DFT results

We ran PBEsol on Au6In2SbSn (Pmm2, orthorhombic) and found that its electronic density of states near the Fermi level (within about 0.4 eV) is 0.369 states/eV per atom.
When Sc5SbBi4 (Immm) is calculated with PBEsol, the electronic density of states near the Fermi level (within about 0.4 eV) is 0.233 states/eV per atom.